{"compound": "NiCo2MnTe6 (nickel cobalt manganese telluride)", "space_group": "R3", "method": "r2SCAN", "principal component of the electric field gradient at the nickel site [×10²¹ V/m²]": -0.33, "η of the EFG at Ni": 0.00, "Ni quadrupolar coupling constant CQ (absolute value) [MHz]": 1.28, "highest pure quadrupole resonance frequency of nickel [MHz]": 0.639, "principal component of the electric field gradient at the manganese site [×10²¹ V/m²]": 0.69, "η of the EFG at Mn": 0.00}
{"compound": "Hf-V-Ir compound HfVIr", "space_group": "Imma", "method": "r2SCAN", "per-atom electron population of the occupied Hf(5d) states": 3.1, "mean energy of the filled hafnium 5d states measured from the Fermi level [eV]": -2.51, "per-atom electron population of the occupied V(3d) states": 3.9, "mean energy of the filled vanadium 3d states measured from the Fermi level [eV]": -1.96, "per-atom electron population of the occupied Ir(5d) states": 7.9, "mean energy of the filled iridium 5d states measured from the Fermi level [eV]": -3.79}
{"compound": "La3Sb2Te", "space_group": "Immm", "method": "r2SCAN+rVV10", "La 5d partial density of states at the Fermi level per eV per La atom": 0.51, "La 4f partial density of states at the Fermi level per eV per La atom": 0.085, "Sb 5s partial density of states at the Fermi level per eV per Sb atom": 0.002, "Sb 5p partial density of states at the Fermi level per eV per Sb atom": 0.079, "Te 5s partial density of states at the Fermi level per eV per Te atom": 0.002, "Te 5p partial density of states at the Fermi level per eV per Te atom": 0.048}
{"compound": "MgHgSi2P4", "space_group": "I-4", "method": "r2SCAN", "computed change in the smallest direct energy gap per unit volumetric strain [eV]": 1.26, "bulk modulus under hydrostatic loading [GPa]": 82.2}